Simulation summary

compound & space group & system & method & remark & result \\
\hline
Hf$_{3}$Si$_{3}$N$_{8}$ & No. 146 & - & BLYP & - & orientationally averaged effective hole mass (harmonic average) 1.537 m_0 \\
In2Ga3P4As & Imm2 & +0.8% biaxial strain in the (010) plane & PBE & - & orientationally averaged effective hole mass (harmonic average) 0.112 m_0; elastic strain energy 1.228 meV per atom; average in-plane stress (tensile positive) 1.111 GPa \\
HfSnTe4 & I-4 & +1.2% biaxial strain in the (001) plane & PBEsol & doubtful: the gap is so narrow that the bands may be inverted & orientationally averaged effective hole mass (harmonic average) 0.499 m_0 \\
In$_{4}$Se$_{3}$S & No. 187 & - & PBEsol+D3 & - & orientationally averaged effective hole mass (harmonic average) 0.147 m_0 \\